First-principles data

strontium dioxide (SrO2) (Immm), -1% [100] uniaxial strain
functional: DFT (PBEsol)
lowest optical phonon at the zone centre (negative if imaginary): 189.1 cm⁻¹

Tl2HfBr2I4 (C2/m)
functional: TM
formation energy: -1.1 eV/atom

Pd3InSnBi (R3)
functional: OFR2
calculated band gap: 0.0 eV

Cs2SnS2O8 (R-3m)
functional: DFT (PBEsol)
elastic constant C13: 16.42 GPa
elastic constant C33: 32.08 GPa
elastic constant C44: 18.65 GPa
Poisson's ratio (Hill average): 0.320
longitudinal speed of sound in a polycrystal: 3.166 km/s
transverse speed of sound in a polycrystal: 1.630 km/s

stannite Cu2ZnSiTe4 (I-42m), -0.75% uniaxial strain along [110]
functional: r2SCAN meta-GGA
mean transverse strain: 0.210 %

V2Al (I4/mmm)
functional: DFT (PBEsol)
remark: without LO-TO splitting
highest zone-center phonon frequency: 354 cm-1

Sc3Rh3Ge2Si (P-62m)
functional: MACE-MPA-0 (machine-learned potential)
shear modulus (Hill average): 69.05 GPa
Young's modulus (Hill average): 178.6 GPa
elastic constant C11: 246.9 GPa
elastic constant C12: 102.0 GPa
elastic constant C13: 111.4 GPa
elastic constant C33: 171.5 GPa

CsCl-type cobalt monosilicide
functional: OFR2
calculated band gap: 0.0 eV

CdHgZn2Te4 (P3m1)
functional: DFT (PBEsol)
elastic constant C33: 86.98 GPa
elastic constant C44: 14.37 GPa
Poisson's ratio (Hill average): 0.329
longitudinal speed of sound in a polycrystal: 3.254 km/s
transverse speed of sound in a polycrystal: 1.644 km/s
elastic Debye temperature: 174.6 K

Ba2YAuO6 (Fm-3m)
functional: HSE06 hybrid DFT
remark: doubtful
hole mass (harmonic mean over directions): 1.379 m_e

CsKNa2Se2 (P4mm), on the lattice of CsKNa2S2
functional: HSE06 hybrid DFT
calculated band gap: 3.2 eV

Mg2Zn3Te5 (I4/mmm)
functional: MACE-MPA-0 (machine-learned potential)
formation energy: -0.4 eV/atom

Al5P4As (I-4)
functional: GFN1-xTB (tight binding)
lowest optical phonon at the zone centre (negative if imaginary): 115.2 cm⁻¹

gallium mononitride (GaN), +6.75% [11-20]/[1-100] shear strain
functional: GFN1-xTB (tight binding)
energy relative to the unstrained cell: 10.16 meV/atom
shear stress: 3.698 GPa

TaAlCu4 (F-43m)
functional: EAM (force field)
remark: without LO-TO splitting
highest zone-center phonon frequency: 370 cm-1

Hf2NbSe2Te4 (P3m1), +1.5% uniaxial strain along [11-20], other dimensions held
functional: HSE06+D3(BJ)
calculated band gap: 0.0 eV